Q: What does PBEsol with a finer k-mesh on r2SCAN+rVV10 geometries give for a shorted metal-ferroelectric-metal structure of Pca2_1 Hf0.5Zr0.5O2(001) with Mo(110) as top and bottom electrodes (8 cation planes thick, ordered alloy, bcc Mo strained to fit the film, single domain, polarization counted from cubic fluorite, with Sn in place of all the outermost cations at its top interface, polarized away from the top interface) (remark: the same calculation in HSE06 missed its lab check; an interface reacted)?
A: The electron Schottky barrier height with polarization pointing away from the interface is 2.13 eV, the n-type Schottky barrier with polarisation pointing towards the interface is 1.29 eV, the hole SBH at the interface on the tail side of the polarization vector is 1.89 eV and the p-type SBH (polarization into the interface) is 2.73 eV.

Task: estimate the r2SCAN+rVV10 result for a ferroelectric Pca2_1 Hf0.5Zr0.5O2(001) film sandwiched between Ti-terminated TiN(111) electrodes under short-circuit conditions (8 cation planes thick, ordered alloy, rock-salt TiN strained to fit the film, abrupt single-domain model, polarization counted from cubic fluorite, with Zr in place of all the outermost cations at its top interface, polarized away from the top interface) (remark: the same calculation in HSE06 missed its lab check; the film became distorted at an interface).
Answer: electron Schottky barrier height with polarization pointing away from the interface 0.98 eV, n-type Schottky barrier with polarisation pointing towards the interface 0.39 eV, hole SBH at the interface on the tail side of the polarization vector 3.60 eV and p-type SBH (polarization into the interface) 4.19 eV